Task: estimate the rev-vdW-DF2 result for a supported Ru cluster of 2 atoms on α-SiO2(101) (cristobalite) with 4.9 single SiOH/nm² (lowest form found, unreacted with the surface) (remark: the same calculation in r2SCAN+rVV10 missed its lab check; rests on an intact structure that is metastable against reacting with the surface).
Answer: energy per atom relative to the bulk metal 4.71 eV and binding energy per atom against free atoms (positive if bound) 2.45 eV

Task: estimate the r2SCAN+rVV10 result for Co_2 cluster on the bare buckled-dimer Si(100) surface in its p(2×2) cell (lowest form found, unreacted with the surface) (remark: this method missed its lab check; an atom lies within the surface; the flat form isn't level; the reference is hcp Co, though this method puts fcc lower).
Answer: energy per atom relative to the bulk metal 1.05 eV

Task: estimate the r2SCAN+rVV10 result for Al_6 on clean monoclinic HfO2(-111) (lowest form found, unreacted with the surface) (remark: this method missed its lab check).
Answer: energy per atom relative to the bulk metal 0.71 eV, binding energy per atom against free atoms (positive if bound) 3.03 eV, energy to split into adsorbed clusters of 4 and 2 atoms 1.61 eV and energy to split into adsorbed clusters of 3 and 3 atoms 1.70 eV

Task: estimate the PBEsol result for Mg3 cluster adsorbed on the bare TiN(111) surface with Ti termination (lowest form found, unreacted with the surface) (remark: the same calculation in r2SCAN+rVV10 missed its lab check; the slab's magnetism may be an artefact).
Answer: energy per atom relative to the bulk metal -0.47 eV and binding energy per atom against free atoms (positive if bound) 2.18 eV